Calculations on CdZn2WAs4 in I-42m with MACE-MPA-0 (machine-learned potential) yield a shear modulus (Hill average) of 15.45 GPa, a Young's modulus (Hill average) of 42.75 GPa, an elastic constant C11 of 74.40 GPa, an elastic constant C12 of 54.32 GPa, an elastic constant C13 of 53.84 GPa and an elastic constant C33 of 77.12 GPa.

With DFT-PBEsol, we obtain for Ta2HfSi6 in C222 a phonon-limited resistivity at 300 K of 15.0 μΩ cm.

Calculations on IrNiSb in P4/nmm with PET-OMat-S (machine-learned potential) yield a lowest optical phonon at the zone centre (negative if imaginary) of 46.20 cm⁻¹.

With DFT (LDA), we obtain for TaRuIrAl in Pmmm a density of states within about 0.2 eV of the Fermi level of 0.497 states/eV per atom and a mean Fermi velocity of 4.802 10⁵ m/s.

With rVV10, we obtain for AsSI in C2/m (remark: doubtful) a mean electron effective mass of 0.23 m_e.

Calculations on Tl2H2I3Br in Fmm2 with DFT-PBEsol yield a volume of 30.6 Å³/atom.

With PBEsol on HSE06 bands + spin-orbit coupling, we obtain for LiBeSb in P63mc an electron mobility at 300 K (mean over directions) of 159.2 cm²/(V s), an electron mobility at 300 K (in the basal plane) of 211.4 cm²/(V s), an electron mobility at 300 K (along c) of 54.91 cm²/(V s), a hole mobility at 300 K (mean over directions) of 573.2 cm²/(V s), a hole mobility at 300 K (in the basal plane) of 404.9 cm²/(V s) and a hole mobility at 300 K (along c) of 909.9 cm²/(V s).

Calculations on Be2GePbP4 in I-4 with DFT-PBEsol yield a density of states within about 0.2 eV of the Fermi level of 0.021 states/eV per atom, a shear modulus (Hill average) of 51.58 GPa, a Young's modulus (Hill average) of 127.0 GPa, an elastic constant C11 of 128.6 GPa, an elastic constant C12 of 54.50 GPa and an elastic constant C13 of 52.98 GPa.

With DFT-PBEsol, we obtain for Zr2AgZn in P4/mmm a formation energy of -0.17 eV/atom.

With DFT-r2SCAN, we obtain for ordered GaP0.5Sb0.5 in Cm a volume of 24.2 Å³/atom.

Calculations on NaAlTe2 in C2 with r2SCANh yield a calculated smallest direct gap of 3.389 eV.

Calculations on LaCuP2 in I-4m2 with r2SCAN-L yield a volume of 19.4 Å³/atom.